DFT results

When CoMoNi₂ (space group I4/mmm) is calculated with r2SCAN, the electronic DOS in a window of about ±0.4 eV centered on the Fermi energy is 1.067 states/eV per atom.

When a slab cut parallel to the (110) plane of CuInRhZr (roughly 9 Å in thickness, outermost Cu sites occupied by Ag) is calculated with PBEsol, the electron work function is 4.15 eV.

When the (100) surface of YInO3 (space group Pnma) (11.6 Å film) is calculated with HSE06, the electron affinity (EA) is 3.33 eV.

We ran r2SCAN on neutral Pd_Mg in MgPdPt₄Sb (space group P4/mmm) (28-atom cell, μi = μi(pure element)) and found that its ΔEf is 2.51 eV.